Simulation summary

When AgPS$_3$(1 1 0) (C2/m) (11.3 Å thin film) is calculated with PBE+D3, the CBM depth below vacuum is 4.27 eV.
When HfSi$_2$C$_3$(1 1 0) (Cmc2$_1$) (9.9 Å thin film) is calculated with HSEsol, the CBM depth below vacuum is 2.68 eV.
We ran DFT (LDA) on InAl$_2$NP$_2$(11-20) (P3m1) (5.6 Å thin film) and found that its CBM depth below vacuum is 4.63 eV.
When a 2D form of Cd$_2$AsI (P3m1) (1-layer) is calculated with PBE+D3(BJ), the CBM depth below vacuum is 3.87 eV.
We ran HSE06@PBE on In$_2$GaP$_3$(1 0 0) (Imm2) (4.0 Å thin film) and found that its CBM depth below vacuum is 3.39 eV.
We ran DFT-r2SCAN on a 2D form of Hf$_3$Se$_5$S and found that its CBM depth below vacuum is 4.97 eV.
When NaGaSe$_2$(1 0 1) (I4/mcm) (4.9 Å thin film) is calculated with PBE+D3(BJ), the CBM depth below vacuum is 2.55 eV.
We ran DFT-r2SCAN on the (1 0 0) facet of AgInSe$_2$ (silver indium selenide) (P4/nmm) (7.9 Å thin film) and found that its CBM depth below vacuum is 4.66 eV.
When the (110) surface of chalcopyrite CuGaSe2 (I-42d) (6.0 Å film) is calculated with DFT-PBE, the CBM depth below vacuum is 4.55 eV. In the lab, CuGaSe2 (I-42d) shows an electron affinity of 4 eV.
We ran HSE06@PBE on LaSH(1 0 0) (P4/nmm) (12.2 Å thin film) and found that its CBM depth below vacuum is 2.56 eV.
We ran PBE+D3 on a 2D form of 4H-tin disulfide (1-layer) and found that its CBM depth below vacuum is 5.19 eV. Experimentally, SnS2 (P-3m1) has an electron affinity of 4.16 eV (single crystal, 300 K, slight surface contamination, possible band bending, XPS and IPES).
When a sheet of HfPtS4 (P2/m) (1 layer) is calculated with HSE06@PBE (remark: doubtful: the cell's symmetry or starting geometry may have kept it from a lower structure), the CBM depth below vacuum is 4.95 eV.